crystal & symmetry & case & method & remark & result \\
\hline
TaSnTiS6 & R3, no. 146 & 2D sheet, number of layers: 2 & r2SCAN+D3(BJ) & - & mean nearest-neighbor separation 2.430 Å; geometric thickness (center to center of the outermost atoms) 8.609 Å; average spacing between neighboring layers 5.785 Å \\
marcasite-type RuSb2 & Pnnm & Cu substituting for Ru, 1 in 8 & DFT (PBEsol) & doubtful & net spin magnetic moment per cell 0.000 μB; maximum spin magnetic moment on a single atom 0.000 μB \\
Ga6Te3Se2S & - & 2D sheet & DFT (PBE) & - & mean nearest-neighbor separation 2.520 Å; geometric thickness (center to center of the outermost atoms) 4.963 Å; lattice parameter along the a axis 6.845 Å; mean separation ⟨d⟩ between selenium and its 3 closest neighbors 2.558 Å; mean separation ⟨d⟩ between sulfur and its 3 closest neighbors 2.435 Å \\
TiCrCN & R3m, no. 160 & +2% biaxial strain in the (0001) plane & DFT (PBEsol) & not the ground state & density of states within about 0.4 eV of the Fermi energy 0.608 states/eV per atom; spin polarization near the Fermi level 36.79 %; maximum spin magnetic moment on a single atom 1.886 μB \\